{"formula": "In4 N1 Sb3", "sg": "Pmm2", "xc": "GAM", "volume [Å³/atom]": 32.0}
{"formula": "Cu2 La1 Lu1 O2 Te2", "sg": "P4mm", "xc": "r²SCAN+D3(BJ)-ATM", "volume [Å³/atom]": 19.0}
{"formula": "NbCo2Ti intermetallic", "sg": "Fm-3m", "xc": "HSE03", "volume [Å³/atom]": 14.3}
{"formula": "Ba2 F2 O1 Se2 V2", "sg": "I4/mmm", "case": "uniaxial strain ∥ [100]: +0.75%", "xc": "DFT-PBEsol", "remark": "not the ground state", "volume [Å³/atom]": 17.8}
{"formula": "Al3 B1 N2 P2", "sg": "P-4m2", "xc": "TPSS", "volume [Å³/atom]": 13.0}
{"formula": "LaPtSi", "sg": "I41md", "xc": "HSEsol", "volume [Å³/atom]": 21.6}
{"formula": "lanthanum titanium aluminum carbide (La5TiAl2C2)", "sg": "I4/mmm", "xc": "DFT-r2SCAN", "volume [Å³/atom]": 25.7}
{"formula": "ordered In0.5Ga0.5S0.75Se0.25", "sg": "P3m1", "xc": "DFT (LDA)", "volume [Å³/atom]": 23.6}
{"formula": "rubidium platinum fluoride (RbPtF6)", "sg": "R-3m", "xc": "SevenNet-l3i5 (machine-learned potential)", "remark": "doubtful: the cell's symmetry or starting geometry may have kept it from a lower structure", "volume [Å³/atom]": 17.0}
{"formula": "ordered SnSe0.25Te0.75", "sg": "P4/mmm", "xc": "DFT-r2SCAN", "volume [Å³/atom]": 31.1}
{"formula": "iron cobalt germanide (Fe2CoGe)", "sg": "P4/mmm", "case": "-0.5% biaxial strain parallel to (100)", "xc": "DFT-PBEsol", "volume [Å³/atom]": 11.3}
{"formula": "lead cadmium iodide (Pb2CdI6)", "sg": "P-31m", "xc": "SCAN+rVV10", "volume [Å³/atom]": 40.7}
{"formula": "Ca2 Cd1 Cs1 O4 Rb1", "sg": "Cm", "xc": "DFT (LDA)", "volume [Å³/atom]": 18.8}
{"formula": "AlBP2", "sg": "P-4m2", "case": "-1.5% uniaxial strain along [110]", "xc": "DFT-PBEsol", "volume [Å³/atom]": 15.6}
{"formula": "P1 Rh1 Se1", "sg": "P2_13", "case": "pressure: 10 GPa", "xc": "OFR2", "volume [Å³/atom]": 15.4}
{"formula": "CuAu-ordered Ga0.5Al0.5N", "case": "pressure: 8 GPa", "xc": "DFT-r2SCAN", "volume [Å³/atom]": 10.5}